Task: estimate the DFT-HSE06 result for hexagonal CoNiAs (space group P-62m).
Answer: calculated band gap 0.00 eV

Task: estimate the HSE06+D3 result for trigonal Mg2Al2S3Te2 (space group P-3m1) (-2.4% biaxial strain in the (0001) plane).
Answer: calculated band gap 2.75 eV

Task: estimate the OFR2 result for VTi2SiC4 (space group P3m1) (on the lattice of TaTi2SiC4).
Answer: calculated band gap 0.00 eV

Q: What does DFT-PBEsol give for HfZrC (space group P3m1)?
A: The calculated band gap is 0.00 eV.